Compound; Space group; Method; Real part of the dielectric constant at a wavelength of 633 nm; Imaginary part of the dielectric function at 633 nm
ScTe; P6_3/mmc; r²SCAN; -1.9; 3.4
BiSc2Se; R3m; r²SCAN; 5.9; 17
Ti4PdZn; P4/mmm; r²SCAN; -2.1; 26
SnAg14Mg; P4/mmm; r²SCAN; -18; 6.0
Ba2SrCaPt; P4/mmm; r²SCAN; -7.9; 6.6
Zn2TiHf; Fm-3m; r²SCAN; 2.1; 23
AgY5; P4/mmm; r²SCAN; -0.79; 14
In3Pt2PdLa3; P-62m; r²SCAN; -4.4; 19